Mg8LaSb6 [R-3], As substituting for Sb, 1 in 12 by DFT (r2SCAN) → unit-cell edge length a 8.027 Å, unit cell dimension c 21.81 Å, mean distance between the dopant and its 7 nearest neighbours 2.879 Å, relative change in mean atomic volume -1.557 %
CuSeSrTe2Y [Cmcm, orthorhombic], bismuth atom occupying a tellurium lattice site (BiTe), 1 in 12 by DFT (PBEsol) → calculated E_gap (HOMO-LUMO) 0.000 eV
MoTe2 [P-6m2] by GLLB-SC (remark: doubtful) → average electron effective mass 0.80 m_e
NbNiSi [Pnma, orthorhombic] by DFT (r2SCAN) → ΔHf -0.76 eV atom⁻¹
HfNi4Si2 [P4_2/mnm, tetragonal], gallium atom occupying a silicon lattice site (GaSi), 1 in 8 by DFT (PBEsol) → ΔE_sub 1.14 eV
In4GaP5 [I-4m2] by SevenNet-0 (machine-learned potential) → elastic tensor component C44 31.73 GPa, polycrystalline Poisson's ratio ν (Hill average) 0.288, calculated Vickers hardness (empirical relation) 4.363 GPa, isotropic aggregate VP 4.640 km/s, isotropic aggregate VS 2.533 km/s, Debye temperature ΘD from the average sound velocity 286.8 K
CoNi5 [P-6m2, hexagonal], (11-20) surface plane, 7.3 Å film by PET-OMat-S (machine-learned potential) → surface energy per unit area 2.44 J/m^2
ordered BeCl1.5I0.5 [Cm, monoclinic], neutral iodine on the chlorine site (ICl) (site 2 of 3), 36-atom cell by HSE06+D3 → calculated largest energy gap near the Fermi level 6.214 eV, calculated E_gap (HOMO-LUMO) 6.214 eV